{"formula": "FeAl2F9", "sg": "P-3m1", "xc": "r2SCAN+U", "remark": "has imaginary modes; without LO-TO splitting", "highest zone-center phonon frequency [cm⁻¹]": 746}
{"formula": "cesium uranyl trinitrate (CsUO2(NO3)3)", "sg": "R-3c", "xc": "r²SCAN", "remark": "without LO-TO splitting", "highest zone-center phonon frequency [cm⁻¹]": 1571}
{"formula": "Zn3In2O6", "sg": "R3m", "xc": "r²SCAN", "remark": "without LO-TO splitting", "highest zone-center phonon frequency [cm⁻¹]": 714}
{"formula": "YFe6Ga6", "sg": "Immm", "xc": "r²SCAN", "remark": "without LO-TO splitting", "highest zone-center phonon frequency [cm⁻¹]": 295}